DFT results

Task: estimate the r2SCAN+rVV10 result for RbY2AgS4 (Cmcm).
Answer: formation energy -1.86 eV/atom

Task: estimate the r2SCAN result for CrCoNiRh (Pmmm, no. 47).
Answer: per-atom electron population of the occupied Rh(4d) states 8.4 and centroid of the occupied Rh 4d PDOS (EF = 0) -3.33 eV